pristine ruthenium (0001) substrate, C atom (bonded to H and 2 C, and to Ru of the surface; one of 3 alike) of intact adsorbed ZrCp(NMe2)3, surface coverage 0.99 nm⁻² / r2SCAN ΔSCF on r2SCAN+rVV10 geometries (remark: its lab check passed, but had no case like this; partly dissociated, with a bond stretched by over 18%) / E_B(C 1s) (E_F = 0, calibrated to one experimental line): 284.19 eV